Computed values

- Pd<sub>3</sub>Li<sub>3</sub>Al<sub>2</sub> (Pmm2): PET-OMat-S (machine-learned potential) bulk modulus 91 GPa
- In<sub>2</sub>GaAlSb<sub>4</sub> (Cm): SevenNet-0 (machine-learned potential) bulk modulus 39 GPa
- iron indium sulfide (Fd-3m): GGA-PBEsol bulk modulus 80 GPa
- Li<sub>7</sub>Pb<sub>2</sub> (Cmmm): PET-OMAD-S (machine-learned potential) bulk modulus 24 GPa
- arsenic pentaselenide (Fdd2): PET-OMAD-S (machine-learned potential) bulk modulus 6 GPa
- LuFe2Pb2 (I4/mmm): SevenNet-0 (machine-learned potential) (remark: doubtful: it relaxed to a cell whose proportions differ from the given one's by over 8%) bulk modulus 70 GPa
- Sc<sub>3</sub>SbSe<sub>3</sub>Te<sub>3</sub> (Cm): SevenNet-l3i5 (machine-learned potential) bulk modulus 11 GPa
- CsCl-type cesium iodide: r2SCAN meta-GGA bulk modulus 12 GPa [observed: bulk modulus = 12.4 GPa (single crystal, 295 K, from single-crystal elastic constants)]
- AlNbO4 (P21/c): MACE-MPA-0 (machine-learned potential) bulk modulus 250 GPa
- CdZnS2 (P3m1): GGA-PBE bulk modulus 59 GPa
- Ga3As2Sb (Imm2): PET-OMAD-S (machine-learned potential) bulk modulus 59 GPa
- AgLiS (Cmcm): MACE-MPA-0+D3(BJ) (machine-learned potential) bulk modulus 30 GPa